DFT results

| formula | symmetry | case | functional | remark | mean electron effective mass [electron masses] |
|---|---|---|---|---|---|
| AlInGa₂S₆ | R3 | - | GGA-PBEsol | - | 0.11 |
| Sc₂GaAlN₄ | P3m1 | - | GGA-PBEsol | - | 0.33 |
| Na₂CuP | Cmcm | +2.4% uniaxial deformation along [100], cell otherwise fixed | BLYP+D3 | - | 0.26 |
| BST50 | P4mm | (001) in-plane biaxial strain of +1.5% | AM05 | - | 0.58 |
| As₄SSe₅ | - | 2D form | GGA-PBE | - | 0.11 |
| Pb₃ZrHfSnO₉ | Pm | uniaxially strained by +1% along [100] | GGA-PBEsol | doubtful | 0.38 |
| Cd₃Al₂SnO₈ | Cm | - | GGA-PBEsol | - | 0.22 |
| Sc2S2Se | P-3m1 | - | LDA | doubtful | 1.33 |
| Pb₂ZrHfO₆ | Pmm2 | uniaxially strained by +1.6% along [001] | GGA-PBE | - | 0.34 |
| Li₂NbVF₆ | R3 | - | GGA-PBEsol | doubtful | 2.74 |
| rutile hafnium oxide | P4₂/mnm | - | GLLB-SC | - | 0.85 |
| Li₂TiGeO₅ | P4/nmm | under an applied pressure of 10 GPa | LDA | - | 4.06 |